{"formula": "NiMn2O6", "sg": "P-31m", "xc": "r2SCAN+U+rVV10", "Ni–O nearest-neighbor distance [Å]": 1.87, "Mn–O nearest-neighbor distance [Å]": 1.90}
{"formula": "Rb3Pa3HfSe8", "sg": "R-3m", "xc": "r2SCAN+rVV10", "Hf–Se nearest-neighbor distance [Å]": 2.72, "Pa–Se nearest-neighbor distance [Å]": 2.90, "Rb–Se nearest-neighbor distance [Å]": 3.35}
{"formula": "Yb(OH)3", "sg": "R-3", "xc": "r²SCAN", "O–H nearest-neighbor distance [Å]": 0.98, "Yb–O nearest-neighbor distance [Å]": 2.23}
{"formula": "Sc20O19", "sg": "I4/m", "xc": "r²SCAN", "Sc–O nearest-neighbor distance [Å]": 2.18}
{"formula": "U2PtCu3Si4", "sg": "P-4m2", "xc": "r²SCAN", "minimum Si–Si interatomic distance [Å]": 2.38, "Cu–Si nearest-neighbor distance [Å]": 2.40, "Pt–Si nearest-neighbor distance [Å]": 2.42, "U–Si nearest-neighbor distance [Å]": 3.06}
{"formula": "Cs2UBr5Cl", "sg": "I4mm", "xc": "r2SCAN+U", "U–Cl nearest-neighbor distance [Å]": 2.61, "U–Br nearest-neighbor distance [Å]": 2.78, "Cs–Br nearest-neighbor distance [Å]": 3.93}
{"formula": "Fr4PuO5", "sg": "I4", "xc": "r2SCAN+U", "Pu–O nearest-neighbor distance [Å]": 2.00, "Fr–O nearest-neighbor distance [Å]": 2.99}
{"formula": "Ca4PtCu3", "sg": "Pmm2", "xc": "r²SCAN", "minimum Cu–Cu interatomic distance [Å]": 2.43, "Pt–Cu nearest-neighbor distance [Å]": 2.54, "Ca–Cu nearest-neighbor distance [Å]": 2.96, "Ca–Pt nearest-neighbor distance [Å]": 2.99}
{"formula": "Y2NiRh3As4", "sg": "P-4m2", "xc": "r²SCAN", "Rh–As nearest-neighbor distance [Å]": 2.40, "Ni–As nearest-neighbor distance [Å]": 2.48, "Y–As nearest-neighbor distance [Å]": 3.16}
{"formula": "Ba2MgPd3Sb4", "sg": "P-4m2", "xc": "r2SCAN+rVV10", "Pd–Sb nearest-neighbor distance [Å]": 2.71, "Mg–Sb nearest-neighbor distance [Å]": 2.83, "Ba–Sb nearest-neighbor distance [Å]": 3.59}
{"formula": "ThPb", "sg": "I41/amd", "xc": "r²SCAN", "Th–Pb nearest-neighbor distance [Å]": 3.31}
{"formula": "Y2CoNiSi4", "sg": "Amm2", "xc": "r²SCAN", "Co–Si nearest-neighbor distance [Å]": 2.22, "Ni–Si nearest-neighbor distance [Å]": 2.23, "Y–Si nearest-neighbor distance [Å]": 3.00}